HSE06 (partly with r2SCAN force constants) + T-matrix and Boltzmann transport run on 4H-SiC (P63mc), Mn on Si's site, 4H polytype, quasi-cubic (k) Si site, charge +1, 2 unpaired electrons, no free-carrier scattering, 1e20 defects/cm³ (remark: the same calculation in r2SCAN missed its lab check on dopants that give free carriers; leaves out scattering by the defect's spin or reorientation; from a small supercell, whose images affect the defect strongly) finished: average phonon-defect scattering rate at 2 THz due to the mass difference only = 0.070 ns⁻¹, average phonon-defect scattering rate at 3 THz due to the mass difference only = 0.41 ns⁻¹, average phonon-defect scattering rate at 4 THz due to the mass difference only = 1.6 ns⁻¹, average phonon-defect scattering rate at 6 THz due to the mass difference only = 18 ns⁻¹, average phonon-defect scattering rate at 8 THz due to the mass difference only = 97 ns⁻¹, average phonon-defect scattering rate at 12 THz due to the mass difference only = 42 ns⁻¹